Calculated properties

compound, symmetry, functional, remark, mixing energy relative to ScCdInC2 and ScCdGaC2 in the P-4m2 structure [meV per atom]
C4 Cd2 Ga1 In1 Sc2, I-42m, LDA, doubtful: it includes the strain energy of another functional's geometry, -1.970